Calculated properties

At the LDA level, Y$_4$Te$_3$ (space group R$\bar{3}$m) shows a lowest zone-center optical phonon frequency (negative if imaginary) of 58.97 1/cm.